Calculated properties

| formula | symmetry | system | theory | result |
|---|---|---|---|---|
| InNi4Sb | P-6m2 | (11-20)-oriented surface, slab: large | RPBE | adsorption energy of COOH calculated with the RPBE functional -0.46 eV |
| AlCo2Fe2 | R-3m | (01-15)-oriented surface | RPBE | adsorption energy of COOH calculated with the RPBE functional -0.87 eV; adsorption energy of HCOO calculated with the RPBE functional -1.28 eV; RPBE adsorption energy difference (COOH minus HCOO) 0.408 eV |
| ZnNi4Ti3 | R-3m | - | RPBE | adsorption energy of COOH calculated with the RPBE functional -0.79 eV; adsorption energy of HCOO calculated with the RPBE functional -1.65 eV; RPBE adsorption energy difference (COOH minus HCOO) 0.864 eV |